Cu(111) (clean surface), surface Cu atom (bonded to H and 9 Cu; level with the adsorbate-free surface's top heavy atom; one of 3 alike) beside reacted SiH3(NiPr2) (split into C6H16NSi (on Cu) and H (on Cu)), adsorbed at an areal density of 1.14/nm² by r2SCAN ΔSCF on r2SCAN+rVV10 geometries (remark: its lab check passed, but had no case like this; other products may be lower) => BE(Cu 2p3/2) relative to the Fermi edge with single-line experimental calibration 932.69 eV, Cu 2p3/2 binding energy shift relative to the substrate peak -0.11 eV, initial-state contribution to the substrate-referenced copper 2p3/2 binding-energy shift -0.19 eV, Cu 2p3/2 core-level shift from the substrate line (final-state part only) 0.08 eV